Q: What does HSE06-D3(BJ)//r²SCAN+rVV10 give for the reaction O-Mn(EtCp)* + NH3 → O-Mn(NH2)* + EtCpH (co-reactant's ligand exchange; following O-H* + Mn(EtCp)2 → O-Mn(EtCp)* + EtCpH; the grafted Mn is bonded to one O and one OH of the surface) on α-cristobalite SiO₂(101) with 4.9 single Si-OH groups per nm² (1.63 nm² supercell) (remark: not checked against measurements)?
A: The adsorption energy before reaction (negative if bound) is -0.92 eV and the ΔE_rxn from the separated reactants to the separated products, at the most favourable site found is 0.70 eV.

Q: What does rev-vdW-DF2 with HSE06 band edges give for a Sn_{P} center in InAlP₂ (P-4m2) (atoms exchanged with reservoirs of the pure elements) (remark: not checked against measurements)?
A: The E_form (EF at midgap) is 2.23 eV and the defect charge state q (EF at midgap) is -1 e.

Q: What does HSE06 give for a vanadium-on-As substitution in arsenic triselenide (C2/m) (4i Wyckoff site, 6 Se neighbours, mean distance 2.68 Å)?
A: The nearest-neighbour V–Se distance, charge state 0 is 2.56 Å, the displacement of V from the lattice site in charge state 0 is 0.17 Å, the nearest-neighbour V–Se distance, charge state -1 is 2.62 Å and the displacement of V from the lattice site in charge state -1 is 0.17 Å.

Q: What does HSE06 on r²SCAN+rVV10 geometries give for Sb-substituted AlN in the zinc blende structure, with a Sb cation site fraction of 4.17% (zero external stress, random alloy modelled by one Al₄₆Sb₂N₄₈ SQS) (remark: not checked against measurements)?
A: The valence band edge relative to the wurtzite VBM, with levels aligned at the anions is 0.76 eV and the LUMO level relative to the wurtzite phase's LUMO, aligned at the anions is -0.75 eV.

Q: What does rev-vdW-DF2 give for the dissociation of adsorbed HCHO into adsorbed CH₂ and O on Ir(111) at an EtCp precoverage of 1.9 nm⁻² (supercell area of 1.61 nm²) (remark: this method missed its lab check on clean surfaces' barriers; the clean surface's cell may differ in width)?
A: The ETS(covered) − ETS(clean), both relative to the gas phase is 0.06 eV.

Q: What does rev-vdW-DF2 give for the band of the Si-H stretch of SiH bonded to Ge and two Si (one mode per cell) at the reacting site after the step SiH3CH3(g) → SiH2CH3* + H* (at two bonded surface atoms (bare Ge and bare Ge)) on otherwise hydrogen-terminated Si(110) surface (1.3 nm² surface cell) (remark: not checked against measurements; the product may have lower forms)?
A: The infrared intensity I⊥ (per cell, field perpendicular to the surface plane) is 7.7 km/mol.

Task: estimate the transition-state theory with Eckart tunneling on r²SCAN-D4//ωB97X-D3(BJ) result for Ru(dmbd)(CO)₂(g) + PH₃(g) → RuH(dmbd)(PH₂)(CO)₂(g) (oxidative addition) (dmbd: 2,3-dimethylbutadiene) (remark: the same calculation in ωB97M-V missed its lab check on rates; a lower saddle may exist; overstated, as the saddle lies below the reactants; may be far slower at low pressure; the pair may be trapped as a complex).
Answer: log10(k∞/cm³ molecule⁻¹ s⁻¹) at 100 °C -9.4, log10(k∞/cm³ molecule⁻¹ s⁻¹) at 200 °C -9.8, log10(k∞/cm³ molecule⁻¹ s⁻¹) at 300 °C -10.4 and log10(k∞/cm³ molecule⁻¹ s⁻¹) at 400 °C -10.8

Task: estimate the r²SCAN with half a core hole result for an O atom (neighbours Ga at 1.81 Å (which has 4 O), Zn at 1.91 Å (4 O), Zn at 1.96 Å (4 O); 2.28 Å from the defect) at an O vacancy (charge +2; the missing O was bonded to 2 Ga and 1 Zn; nearest metals Ga at 2.0 Å, Ga at 2.1 Å, Zn at 2.1 Å, Ga at 2.2 Å and Ga at 3.2 Å) in amorphous Ga-Zn mixed oxide with a molar Ga-to-Zn ratio of 1:1 (convolved with a 1 eV broadening function, energies calibrated on the observed peak of ZnO) (remark: not checked against measurements; a learned potential made the glass; includes a lasting rearrangement of the glass).
Answer: O K-edge absorption intensity at the top of peak 1 of 3 (as a cross section) 1.28 Mb, O K-edge absorption cross section at the 2nd of 3 peaks 0.60 Mb and O K-edge XANES peak cross-section (peak 3 of 3) 0.45 Mb

Q: What does PBEsol give for the band of the rock of CH3 bonded to N (the highest in wavenumber of 3 such; 3 modes per cell) at the reacting site after the step O-H* + Hf(NMe2)4 → O-Hf(NMe2)3* + HNMe2 on AlN(10-10) surface with each top-layer Al capped by one OH and each top-layer N by one H (0.9 nm² surface cell) (remark: not checked against measurements; the product may have lower forms; rough, from few k-points)?
A: The IR band intensity per simulation cell (sum over both field directions parallel to the surface) is 190 km/mol.

Task: estimate the DD-r²SCAN result for the (Mg_{Si} + P_{C}) complex in 4H-silicon carbide (P6₃mc) (lowest-energy configuration for each charge state) (remark: not checked against measurements).
Answer: minimum principal component of the elastic dipole tensor for q = 0 (positive = expansive) 18.1 eV, P2 (q = 0), elastic dipole tensor eigenvalue with P1 ≤ P2 ≤ P3 (positive for expansion) 27.7 eV and maximum eigenvalue of the elastic dipole tensor Pij for q = 0 (positive = expansive) 31.7 eV

Q: What does r2SCAN give for ZnTe (F-43m) (in shear on (111) along [-1-12], other stresses relaxed) (remark: not checked against measurements)?
A: The critical engineering shear strain at the stress peak is 31.5 %.

Q: What does r²SCAN+rVV10 give for a short-circuited metal-ferroelectric-metal capacitor with (001)-oriented Pca21 Hf₀.₅Zr₀.₅O₂ and RuAl(110) electrodes (10 cation layers, ordered cation arrangement, CsCl-type RuAl pseudomorphic to the film, single ferroelectric domain, abrupt junctions, P relative to centrosymmetric cubic fluorite) (remark: the same calculation in HSE06 missed its lab check)?
A: The electron barrier height for polarization directed away from the interface is 1.65 eV, the n-type SBH (polarization into the interface) is 1.69 eV, the p-type SBH (polarization away from the interface) is 2.96 eV and the hole injection barrier at the electrode to which the polarization points is 2.92 eV.